First-principles data

With r²SCAN+SOC, we obtain for the (100) surface of LaIr2GeSi in I4mm (8.3 Å film) an E_vac − E_F of 4.04 eV. Calculations on a (10-11) slab of NiAl6 in R-3 (13.8 Å film) with DFT (LDA) yield an E_vac − E_F of 4.25 eV. With DFT-PBEsol, we obtain for a (0001) slab of Co (cobalt metal) in R-3m (14.7 Å film) an E_vac − E_F of 4.75 eV. Experimentally, Co (P63/mmc) has a work function of 5.2 eV (single crystal, (0001) face, angle-resolved photoemission). With DFT-HSE06, we obtain for a (110) slab of Ru4IrNiAl4 in P4mm (8.3 Å film) an E_vac − E_F of 4.93 eV. Calculations on a (0001) slab of Fe3Ir in R-3m (5.1 Å film) with DFT-r2SCAN yield an E_vac − E_F of 4.29 eV. With DFT-PBEsol, we obtain for a (100) slab of TaCo3 in I4/mmm (5.4 Å film) an E_vac − E_F of 4.59 eV. Calculations on a (10-11) slab of Ba2N (dibarium nitride) in R-3m (10.1 Å film) with DFT-PBEsol yield an E_vac − E_F of 2.07 eV. With r²SCAN+SOC, we obtain for the (100) surface of TaIr2Cu in I4/mmm (7.9 Å film) an E_vac − E_F of 4.79 eV. Calculations on a (10-10) slab of MgAu2Ga in P6_3/mmc (7.6 Å film) with DFT-PBEsol yield an E_vac − E_F of 4.43 eV. With DFT-r2SCAN, we obtain for the (100) surface of HfTiZnGa in I-4m2 (8.2 Å film) an E_vac − E_F of 4.04 eV. With DFT (LDA), we obtain for the (010) surface of W7Ag in Cmmm (11.1 Å film) an E_vac − E_F of 5.03 eV. Calculations on the (11-20) surface of RbPdF6 in R-3m (7.7 Å film) with vdW-DF3-opt1 yield an E_vac − E_F of 8.84 eV. With DFT (LDA), we obtain for a (11-20) slab of Mo4InGeC2 in P-6m2 (7.8 Å film) an E_vac − E_F of 4.57 eV. With DFT-PBEsol, we obtain for a neutral antimony-on-selenium antisite in a sheet of SbSe2 (48-atom cell) (remark: doubtful) an E_vac − E_F of 5.18 eV. Calculations on a (11-20) slab of PdTe (palladium monotelluride) in R3m (11.0 Å film) with DFT-r2SCAN yield an E_vac − E_F of 5.02 eV. With DFT-PBEsol, we obtain for the (010) surface of Cu2NiO3 in Pmmn (9.3 Å film) (remark: not the ground state) an E_vac − E_F of 4.83 eV. With DFT-PBEsol, we obtain for a (110) slab of LiNbOsSn in F-43m (6.7 Å film) an E_vac − E_F of 4.11 eV. Calculations on a (010) slab of La3Pt2NiZnSn2 in Amm2 (6.5 Å film) with r²SCAN+rVV10 yield an E_vac − E_F of 2.47 eV. Calculations on a (110) film of ZrTaRu (about 11 Å thick, with Co for the outermost Ru) with HSE12s yield an E_vac − E_F of 3.92 eV. With DFT-r2SCAN, we obtain for a (10-10) film of Pd2AuCuSn4 (about 11 Å thick) an E_vac − E_F of 4.37 eV. With DFT-PBEsol, we obtain for a (110) film of NbO (niobium(II) oxide) (about 10 Å thick, with Ta for the outermost Nb) an E_vac − E_F of 3.51 eV. With HSEsol, we obtain for a (0001) slab of MnPt3 in P6_3/mmc (6.8 Å film) (remark: doubtful) an E_vac − E_F of 5.40 eV. Calculations on a (010) slab of MgZrRh in Pnma (9.4 Å film) with DFT-HSE06 yield an E_vac − E_F of 3.86 eV. Calculations on a (100) film of Ta3W2Mo (about 8 Å thick (on the ordered crystal's own axes), with Co for the outermost W) with DFT-r2SCAN yield an E_vac − E_F of 4.01 eV.